First-principles data

HgPb7Te8 (space group Pmmm, orthorhombic), antimony atom occupying a tellurium lattice site (Sb_Te) (site 1 of 5), 1 of 16 replaced / DFT (r2SCAN) / substitutional energy: 1.44 eV
CaOBr, sheet / hybrid DFT (HSE06) / electron affinity χ: 3.37 eV
AgCu4 (space group P4/nmm) / DFT-PBEsol / length of lattice vector a: 2.697 Å / c: 17.09 Å
Zn3Hg3Cd2Te8 (space group P-4, tetragonal), aluminum atom occupying a zinc lattice site (Al_Zn) (site 2 of 2), 1 of 6 replaced / PET-OMAD-S (machine-learned potential) / substitutional energy: 0.05 eV
InScS2 (space group R-3m, rhombohedral) / DFT (r2SCAN) / length of lattice vector a: 3.757 Å / c: 22.30 Å
NiCoZr2Sb2 (space group Fdd2, orthorhombic), rhodium atom occupying a cobalt lattice site (Rh_Co), 1 of 4 replaced / DFT (r2SCAN) / substitutional energy: -0.91 eV
GaMn8Zr3 (space group P3m1, trigonal) / hybrid DFT (HSE06) (remark: doubtful: the cells may be in different spin or electronic states, so their differences needn't come from the stated change) / largest single-site spin moment (m_max): 3.273 Bohr magnetons
PdTa4 (space group Fmmm, orthorhombic), (010) face, 9.0 Å slab / DFT-PBEsol / surface formation energy: 2.49 J/m²
AlInCu2Se4 (space group Fmm2, orthorhombic) / DFT-PBEsol (remark: doubtful: the gap is so narrow that the bands may be crossed or inverted) / theoretical band gap: 0.06 eV
Sc2ZrO (space group Cmmm), neutral O vacancy, 36-atom cell / r2SCAN+rVV10 / density of states N(E) averaged over approximately EF ± 0.4 eV: 0.859 states/eV per atom
PdTa5 (space group P-1, triclinic) / SevenNet-0 (machine-learned potential) / bulk modulus B0: 200 GPa
Co7Ti6 (space group R-3m, rhombohedral) / DFT-PBEsol / elastic constant C13: 132.1 GPa / elastic constant C33: 310.9 GPa / elastic constant C44: 63.59 GPa / largest single-site spin moment (m_max): 0.659 Bohr magnetons / Poisson's ratio (Hill): 0.311 / isotropic aggregate VP: 6.537 km/s
BiCa2SbO7 (space group Imma, orthorhombic) / DFT-PBEsol / effective mass of electrons: 0.29 mₑ
Mg8Bi (space group I4/mmm) / DFT (r2SCAN) / density of states N(E) averaged over approximately EF ± 0.2 eV: 0.381 states/eV per atom
Ru6CaP4 (space group P-6m2, hexagonal) / DFT (r2SCAN) / density of states N(E) averaged over approximately EF ± 0.4 eV: 0.528 states/eV per atom
In5Ag2 (space group I4/mmm, tetragonal), aluminum atom occupying an indium lattice site (Al_In) (site 2 of 3), 1 of 25 replaced / PET-MAD-S 1.6 (machine-learned potential) / substitutional energy: 0.32 eV
Sn13Co2 (space group P-1, triclinic), germanium atom occupying a tin lattice site (Ge_Sn) (site 1 of 7), 1 of 26 replaced / DFT (r2SCAN) / length of lattice vector a: 6.841 Å / length of lattice vector b: 6.914 Å / c: 8.764 Å / avg. dopant–NN distance (2 neighbors): 2.199 Å / atomic volume change ΔΩ/Ω0: -0.944 %
HgCd2MgTe4 (space group P3m1, trigonal), neutral magnesium vacancy defect (Vac_Mg), supercell of 32 atoms / DFT (r2SCAN) / avg. 1NN radial relaxation around the defect (+ outward, − inward): -0.154 Å / largest atomic shift in the host crystal: 0.242 Å
In3GaSe2S2 (space group P3m1), Sn substituting for In (site 4 of 6), 1 in 18 / SCAN+rVV10 (remark: doubtful: it includes the strain energy of another functional's geometry) / substitutional energy: 1.61 eV
FeCo4Ni4 (space group I4/mmm) / OFR2 / magnetic moment: 1.32 Bohr magnetons per atom
NbTiSc2Ge2 (space group P-4m2, tetragonal) / DFT-PBEsol / bulk modulus B0: 114 GPa
Co2GaGe2 (space group P-3m1), (0001) surface, 18.9 Å film / rMS-RPBEl (remark: doubtful: it includes the strain energy of another functional's geometry) / surface formation energy: 1.17 J/m²
CuAu2Sc3 (space group P4/mmm, tetragonal) / rev-vdW-DF2 / density of states N(E) averaged over approximately EF ± 0.2 eV: 0.767 states/eV per atom
LaGaBi2 (space group P6/mmm) / DFT-PBEsol / density of states N(E) averaged over approximately EF ± 0.4 eV: 0.328 states/eV per atom